Computed values

Formula & Space group & Functional & Enthalpy of formation [eV per atom] \\
\hline
Ge6 Nb1 V2 & C222 & PET-OMat-S (machine-learned potential) & -0.21 \\